Calculated properties

At the DFT (PBE) level, ScInN2 (space group R-3m) (+0.75% biaxial strain in the (0001) plane) shows a theoretical band gap of 1.95 eV.

At the DFT (PBEsol) level, Ca1 Hf1 O6 Sn1 Sr1 (space group F-43m) shows a formation energy of -2.85 eV/atom.

According to DFT (PBEsol), Li2TaOsSe6 (space group R3) has a volume of 19.7 Å³/atom.

At the revPBE level, Li2 O6 Ti1 W1 (space group P4/m) shows a volume of 11.0 Å³/atom.